Task: estimate the r2SCAN meta-GGA result for iron platinum antimonide (FePt<sub>3</sub>Sb<sub>8</sub>) [P2/m].
Answer: fractional change in magnetic moment per fractional change in volume 3.75 and bulk modulus under hydrostatic loading 101 GPa

Task: estimate the r²SCAN+U result for Cu<sub>2</sub>NiV<sub>3</sub>(PO<sub>4</sub>)<sub>6</sub> [P1].
Answer: average Bader charge of Cu 1.34 e, average Bader charge of Ni 1.48 e, average Bader charge of V 2.32 e, average Bader charge of P 3.90 e and average Bader charge of O -1.44 e

Q: What does r2SCAN meta-GGA give for barium gallium ruthenium oxide (Ba<sub>5</sub>GaRu<sub>2</sub>O<sub>11</sub>) [Pnma]?
A: The closest Ga–O contact distance is 1.81 Å, the closest Ru–O contact distance is 1.87 Å and the closest Ba–O contact distance is 2.47 Å.

Task: estimate the r2SCAN meta-GGA result for scandium niobium arsenide (ScNbAs) [Pnma].
Answer: reflectivity (450 nm) 45 %, reflectivity (550 nm) 50 %, reflectivity (633 nm) 53 % and reflectivity (650 nm) 52 %

Task: estimate the r²SCAN+rVV10 result for Ba2GaN [Pnma].
Answer: absolute value of the nuclear quadrupole coupling constant of nitrogen 0.490 MHz and highest pure quadrupole resonance frequency of nitrogen 0.442 MHz

Task: estimate the r²SCAN shifted to the HSE06 gap result for Gd2Ti4O11 [C2/c].
Answer: 589 nm index of refraction with vibration direction approximately normal to (100) 2.17, refractive index along the b axis at 589 nm 2.24 and n at 589 nm along the indicatrix axis 6° from the crystallographic c axis 2.25

Q: What does r2SCAN meta-GGA give for LaNi5Sn [P63/mmc]?
A: The V<sub>zz</sub> at the Sn nucleus is -10.8 ×10²¹ V/m² and the Sn-site field-gradient asymmetry parameter is 0.00.

Q: What does r2SCAN meta-GGA give for the Sr-Sc-Pt compound SrScPt<sub>2</sub> [R-3m]?
A: The electron occupation of the 3d subshell per scandium atom is 1.7, the E<sub>F</sub>-referenced center of mass of the occupied Sc 3d partial DOS is -2.90 eV, the electron occupation of the 5d subshell per platinum atom is 9.2 and the E<sub>F</sub>-referenced center of mass of the occupied Pt 5d partial DOS is -3.13 eV.

Q: What does r2SCAN meta-GGA give for Ac2CrO8Te [#2]?
A: The theoretical direct gap E<sub>g</sub>^dir is 0.65 eV and the theoretical E<sub>g</sub>^SOC is 0.64 eV.

Task: estimate the HSE06 hybrid DFT result for AcON [C2/m].
Answer: theoretical direct gap E<sub>g</sub>^dir 2.00 eV and theoretical E<sub>g</sub>^SOC 1.96 eV

Q: What does r²SCAN+rVV10 give for thallium bismuth gallium oxide (Tl<sub>2</sub>BiGaO<sub>4</sub>) [Pmn2<sub>1</sub>]?
A: The E_above_hull is 76 meV atom⁻¹, the E<sub>coh</sub> per atom is 3.99 eV atom⁻¹, the mass per unit volume is 8.25 g/cm^3 and the SOC-corrected formation energy is -1.198 eV atom⁻¹.

Q: What does r2SCAN meta-GGA give for lanthanum osmium boride (LaOs<sub>4</sub>B<sub>4</sub>) [P4<sub>2</sub>/n]?
A: The Im ε<sub>inter</sub> at ħω = 0.5 eV is 14, the Im ε<sub>inter</sub> at ħω = 0.75 eV is 15, the Im ε<sub>inter</sub> at ħω = 1 eV is 15, the Im ε<sub>inter</sub> at ħω = 1.25 eV is 21, the Im ε<sub>inter</sub> at ħω = 1.5 eV is 21 and the Im ε<sub>inter</sub> at ħω = 2 eV is 18.

Task: estimate the r2SCAN meta-GGA result for Ba<sub>2</sub>TmO<sub>3</sub>F [P4/nmm].
Answer: volume 18 Å^3/atom

Task: estimate the r2SCAN meta-GGA result for cesium lithium iridium oxide (CsLi<sub>6</sub>IrO<sub>6</sub>) [R-3m].
Answer: average electron effective mass 13.00 m_0

Task: estimate the r2SCAN meta-GGA result for Li<sub>2</sub>Pt(OH)<sub>6</sub> [P2<sub>1</sub>/c].
Answer: electron occupation of the 5d subshell per platinum atom 7.7, centre of gravity of the occupied Pt 5d states with respect to the top of the valence band -3.16 eV, electron occupation of the 2p subshell per oxygen atom 5.0, centre of gravity of the occupied O 2p states with respect to the top of the valence band -3.63 eV, electron occupation of the 1s subshell per hydrogen atom 0.3 and centre of gravity of the occupied H 1s states with respect to the top of the valence band -6.35 eV

Task: estimate the r²SCAN+U result for lead plutonium oxide (Pb<sub>2</sub>Pu<sub>2</sub>O<sub>7</sub>) [Cm].
Answer: average Bader charge of Pb 1.47 e, average Bader charge of Pu 2.60 e and average Bader charge of O -1.17 e

Task: estimate the r2SCAN meta-GGA result for cubic Laves phase SrRh<sub>2</sub>.
Answer: plasma energy 4.38 eV, Fermi-surface rms average of v<sub>F</sub> 4.18 ×10⁵ m/s, figure of merit ρ<sub>0λ</sub> 13.3 ×10⁻¹⁶ Ω m² and charge-current spin polarization P<sub>j</sub> 38 %

Q: What does r²SCAN+rVV10 give for Co(IO<sub>3</sub>)<sub>2</sub>·4H<sub>2</sub>O [P2<sub>1</sub>/c]?
A: The valence band effective density of states N<sub>v</sub> at 300 K is 2e+21 per cm³, the splitting between the top valence band and the next same-spin band is 0.00 eV and the absolute VBM↑–VBM↓ separation is 0.72 eV.

Task: estimate the r2SCAN meta-GGA result for the Sc-V-Au compound ScVAu<sub>4</sub> [P4/mmm].
Answer: modulus of rigidity 52.4 GPa, elastic modulus 140 GPa, transverse contraction ratio 0.33, mass per unit volume 14 g/cm^3, bulk modulus under hydrostatic loading 137 GPa and universal anisotropy index A^U 2.6

Q: What does r²SCAN shifted to the HSE06 gap give for the yttrium silver uranium sulfide Y2Ag2US6 [#12]?
A: The theoretical absorption onset relative to the band gap is 0.32 eV, the direct absorption onset at α = 10 μm⁻¹ is 4.16 eV, the absorption coefficient at 589 nm from direct transitions is 0.00 per μm and the ideal PCE at 0.5 μm absorber thickness (direct transitions only) is 6.6 %.

Q: What does r2SCAN meta-GGA give for calcium zinc iridium oxide (CaZnIrO<sub>5</sub>) [C2/c]?
A: The electron m* at 4° relative to the c axis is 0.98 m_0, the b-axis electron effective mass is 3.7 m_0 and the conduction-band effective mass 4° off the bc-plane normal is 6.0 m_0.

Q: What does r2SCAN meta-GGA give for HfRhIrAl [I-4m2] (remark: metallic, and in good metals electrons carry most of the heat)?
A: The ratio of bulk to shear moduli (K/G) is 2.21, the longitudinal acoustic velocity is 5.13 km s⁻¹, the shear sound velocity is 2.73 km s⁻¹, the average sound velocity is 3.05 km s⁻¹, the T<sub>Debye</sub> is 364 K and the theoretical minimum κ<sub>L</sub> is 0.95 W/m·K.

Q: What does r2SCAN meta-GGA give for Ba2Mg2B2TeO10 [Cmce]?
A: The average electron effective mass is 0.69 m_0.

Task: estimate the r2SCAN meta-GGA result for Cr2Cu3Sb4 [P63/mmc].
Answer: Cr 3d contribution to N(E<sub>F</sub>) in states per eV per Cr atom 0.72, Cu 3d contribution to N(E<sub>F</sub>) in states per eV per Cu atom 0.093, Sb 5s contribution to N(E<sub>F</sub>) in states per eV per Sb atom 0.055 and Sb 5p contribution to N(E<sub>F</sub>) in states per eV per Sb atom 0.35